Computed values

HfMnRu2 (space group Fm-3m) by r2SCAN → reflectivity for light of wavelength 450 nm 50 %, reflectivity for light of wavelength 550 nm 51 %, reflectivity for light of wavelength 633 nm 50 %, reflectivity for light of wavelength 650 nm 51 %
Al2GaPt9 (space group P4/mmm, tetragonal) by r2SCAN → reflectivity for light of wavelength 450 nm 68 %, reflectivity for light of wavelength 550 nm 63 %, reflectivity for light of wavelength 633 nm 61 %, reflectivity for light of wavelength 650 nm 60 %
Cu4Ga4Mg3 (space group Immm, orthorhombic) by r2SCAN → reflectivity for light of wavelength 450 nm 68 %, reflectivity for light of wavelength 550 nm 72 %, reflectivity for light of wavelength 633 nm 75 %, reflectivity for light of wavelength 650 nm 76 %
SrLaCuSi3 (space group Fmmm) by r2SCAN → reflectivity for light of wavelength 450 nm 43 %, reflectivity for light of wavelength 550 nm 45 %, reflectivity for light of wavelength 633 nm 39 %, reflectivity for light of wavelength 650 nm 39 %
AgCa2NZn (space group P2_1/m, monoclinic) by r2SCAN → reflectivity for light of wavelength 450 nm 41 %, reflectivity for light of wavelength 550 nm 46 %, reflectivity for light of wavelength 633 nm 49 %, reflectivity for light of wavelength 650 nm 49 %
La2Pt4In3Ge (space group P-4m2) by r2SCAN → reflectivity for light of wavelength 450 nm 42 %, reflectivity for light of wavelength 550 nm 51 %, reflectivity for light of wavelength 633 nm 58 %, reflectivity for light of wavelength 650 nm 59 %
YbGaGe (space group P63/mmc) by r2SCAN → reflectivity for light of wavelength 450 nm 51 %, reflectivity for light of wavelength 550 nm 50 %, reflectivity for light of wavelength 633 nm 51 %, reflectivity for light of wavelength 650 nm 51 %
Al2Hf3InNiRh2 (space group Amm2, orthorhombic) by r2SCAN → reflectivity for light of wavelength 450 nm 53 %, reflectivity for light of wavelength 550 nm 52 %, reflectivity for light of wavelength 633 nm 51 %, reflectivity for light of wavelength 650 nm 52 %
SrIr2In3 (space group Cmcm) by r2SCAN → reflectivity for light of wavelength 450 nm 40 %, reflectivity for light of wavelength 550 nm 43 %, reflectivity for light of wavelength 633 nm 51 %, reflectivity for light of wavelength 650 nm 52 %
AlGe2Y (space group I4/mmm, tetragonal) by r2SCAN → reflectivity for light of wavelength 450 nm 52 %, reflectivity for light of wavelength 550 nm 53 %, reflectivity for light of wavelength 633 nm 50 %, reflectivity for light of wavelength 650 nm 49 %
La3Rh3Zn (space group Cmcm, orthorhombic) by r2SCAN → reflectivity for light of wavelength 450 nm 51 %, reflectivity for light of wavelength 550 nm 51 %, reflectivity for light of wavelength 633 nm 54 %, reflectivity for light of wavelength 650 nm 54 %
Ga2LaRh2 (space group I4/mmm, tetragonal) by r2SCAN → reflectivity for light of wavelength 450 nm 49 %, reflectivity for light of wavelength 550 nm 54 %, reflectivity for light of wavelength 633 nm 54 %, reflectivity for light of wavelength 650 nm 55 %
TiNb3Ga2 (space group Cmmm) by r2SCAN → reflectivity for light of wavelength 450 nm 52 %, reflectivity for light of wavelength 550 nm 55 %, reflectivity for light of wavelength 633 nm 56 %, reflectivity for light of wavelength 650 nm 56 %
Ga2Si2Y3 (space group C2/m, monoclinic) by r2SCAN → reflectivity for light of wavelength 450 nm 47 %, reflectivity for light of wavelength 550 nm 44 %, reflectivity for light of wavelength 633 nm 44 %, reflectivity for light of wavelength 650 nm 44 %
NTaTi (space group Pnma, orthorhombic) by r2SCAN → reflectivity for light of wavelength 450 nm 50 %, reflectivity for light of wavelength 550 nm 53 %, reflectivity for light of wavelength 633 nm 54 %, reflectivity for light of wavelength 650 nm 54 %
C2La2Mo (space group Pnma, orthorhombic) by r2SCAN → reflectivity for light of wavelength 450 nm 40 %, reflectivity for light of wavelength 550 nm 41 %, reflectivity for light of wavelength 633 nm 46 %, reflectivity for light of wavelength 650 nm 47 %
Ga2Ni3Y (space group P6/mmm, hexagonal) by r2SCAN → reflectivity for light of wavelength 450 nm 43 %, reflectivity for light of wavelength 550 nm 40 %, reflectivity for light of wavelength 633 nm 55 %, reflectivity for light of wavelength 650 nm 58 %
Ru2Si2Th (space group I4/mmm, tetragonal) by r2SCAN → reflectivity for light of wavelength 450 nm 40 %, reflectivity for light of wavelength 550 nm 45 %, reflectivity for light of wavelength 633 nm 45 %, reflectivity for light of wavelength 650 nm 44 %
Hf2Ir4MgZr (space group R-3m, rhombohedral) by r2SCAN → reflectivity for light of wavelength 450 nm 39 %, reflectivity for light of wavelength 550 nm 39 %, reflectivity for light of wavelength 633 nm 47 %, reflectivity for light of wavelength 650 nm 48 %
HfSc4Zn5 (space group P4/mmm, tetragonal) by r2SCAN → reflectivity for light of wavelength 450 nm 47 %, reflectivity for light of wavelength 550 nm 52 %, reflectivity for light of wavelength 633 nm 51 %, reflectivity for light of wavelength 650 nm 51 %
Fe2VW (space group P4/mmm, tetragonal) by r2SCAN → reflectivity for light of wavelength 450 nm 50 %, reflectivity for light of wavelength 550 nm 49 %, reflectivity for light of wavelength 633 nm 58 %, reflectivity for light of wavelength 650 nm 60 %
In3LaZn (space group I-4m2, tetragonal) by r2SCAN → reflectivity for light of wavelength 450 nm 61 %, reflectivity for light of wavelength 550 nm 60 %, reflectivity for light of wavelength 633 nm 62 %, reflectivity for light of wavelength 650 nm 61 %
MgSc4 (space group I4/m, tetragonal) by r2SCAN → reflectivity for light of wavelength 450 nm 47 %, reflectivity for light of wavelength 550 nm 49 %, reflectivity for light of wavelength 633 nm 54 %, reflectivity for light of wavelength 650 nm 56 %
WIr (space group P4/mmm) by r2SCAN → reflectivity for light of wavelength 450 nm 60 %, reflectivity for light of wavelength 550 nm 55 %, reflectivity for light of wavelength 633 nm 58 %, reflectivity for light of wavelength 650 nm 58 %